Calculated properties

a-In–Ga–Zn–O with cation ratio In:Ga:Zn = 1:2:1, O atom (bonded to 2 In and 1 Ga at 1.93 to 2.04 Å), quenched sample no. 3, free of defects by r2SCAN (remark: such values missed their lab check; a learned potential made the glass; the sign means little, as η is near 1) -> oxygen-17 quadrupolar coupling C_Q 6.03 MHz, electric field gradient asymmetry parameter 0.91
vacancy-compensated Sr-doped Pca2₁ HfO$_{2}$, Sr on 3.12% of cation sites and vacancies on 1.56% of O sites, (001) thin film, in-plane biaxial strain -2%, one Hf$_{31}$SrO$_{63}$ quasirandom supercell, homogeneous ferroelectric switching along the polar/spacer layer-exchange path by HSE06 on r2SCAN+rVV10 geometries (remark: not checked against measurements) -> polarisation switching barrier 79.2 meV per formula unit
Rh$_{2}$Sb (rhodium antimonide) (space group Pnma), relaxed using the r2SCAN functional, b the shortest axis and c the longest by r2SCAN -> specific Sharvin conductance, (001) plane 0.372 ×10¹⁵ S/m², specific Sharvin conductance, (100) plane 0.278 ×10¹⁵ S/m², specific Sharvin conductance, (010) plane 0.338 ×10¹⁵ S/m², specific Sharvin conductance, (110) plane 0.328 ×10¹⁵ S/m², specific Sharvin conductance, (101) plane 0.338 ×10¹⁵ S/m², specific Sharvin conductance, (011) plane 0.357 ×10¹⁵ S/m²
amorphous In-Ga-Zn oxide (In:Ga:Zn = 1:3:2), O atom (bonded to 2 Ga and 1 Zn; 3.53 Å from the defect) at interstitial H (charge -1; as a hydroxyl; nearest metals Zn at 2.4 Å, In at 2.7 Å, In at 2.8 Å, Ga at 2.8 Å and Ga at 3.0 Å) by r2SCAN (remark: not checked against measurements; a learned potential made the glass; it may ionize in a larger cell; metals trap two of the electrons, and in HSE06 such forms are almost never as stable as charge +1; without the cell's charged background, about 0.2 eV higher per unit of positive charge; with the core hole its sign may differ) -> initial-state contribution to the O 1s binding energy shift from the average over O atoms in the defect-free film -0.39 eV, ΔE$_{B}$(O 1s, initial state) with respect to the same site in the defect-free cell -0.06 eV
amorphous phase of Si$_{4}$O$_{5}$N$_{2}$, one CO2 molecule, one simulation cell's bottleneck, Si7N3O4 ring, centered 2.2 Å from the closest atom of the pristine glass, closest contact O···O = 2.42 Å by transition-state theory on r2SCAN+rVV10 (remark: not checked against measurements; a learned potential made the glass; for the intact gas, which may also react with the glass; uncertain by an order of magnitude or more; a real film may be far more permeable) -> base-10 logarithm of the gas permeability of that cell in mol/(m·s·Pa) at 25 °C in the dilute limit -59.8, base-10 logarithm of the gas permeability of that cell in mol/(m·s·Pa) at 200 °C in the dilute limit -43.8, base-10 logarithm of the gas permeability of that cell in mol/(m·s·Pa) at 400 °C in the dilute limit -35.6, base-10 logarithm of the gas permeability of that cell in mol/(m·s·Pa) at 900 °C in the dilute limit -27.2
one Nb adatom on unsupported graphene with a four-atom hole (a C and its three first neighbours) whose 6 dangling bonds are each passivated by one H, at the site with the largest binding energy by r2SCAN+rVV10 (remark: a lower state that displaces an atom of the sheet isn't counted) -> atom-to-midplane distance of the sheet 0.45 Å, electrons lost by Nb according to Bader charge analysis 1.07 e, Nb magnetic moment (Hirshfeld) 2.58 μB, total magnetization 3 μB, distance of closest approach between Nb and C atoms 2.25 Å
a-In–Ga–Zn–O with cation ratio In:Ga:Zn = 2:2:1, Zn atom (bonded to 5 O; 3.14 Å from the defect) at interstitial H (charge +1; as a hydroxyl; nearest metals Ga at 2.5 Å, Zn at 2.6 Å, In at 2.8 Å, In at 2.8 Å and In at 3.0 Å) by LAK on r2SCAN geometries (remark: such values missed their lab check; a learned potential made the glass) -> ⁶⁷Zn NQCC (C_Q) 8.8 MHz
silicon-I, scandium in an interstitial position (Sc$_\text{i}$), ground-state configuration in each charge state by r2SCAN (remark: the spin is unsure) -> E(0/+1) - E$_{VBM}$ 0.60 eV, pressure derivative of the (+1/0) level position above the valence-band maximum -17 meV/GPa, d(E$_{C}$ − E$_{T}$)/dp, +1/0 level -1 meV/GPa; vs expt.: Si (Fd-3m): defect level below the conduction band 0.21 eV (for Sc, donor, interstitial, DLTS)